First-principles data

Compound, Space group, Method, Atomic volume [Å³ per atom]
tetragonal intermetallic WIr₃Ni₄, I4/mmm, MACE-MPA-0 (machine-learned potential), 13.0
monoclinic La₆GeTe₃S₂, C2/m, HSE06, 30.3
tetragonal ZnCuAgSiSe₄, I4̄, PET-OMAD-S (machine-learned potential), 22.1
monoclinic molybdenum arsenide (Mo₂As₃), C2/m, PBEsol, 16.9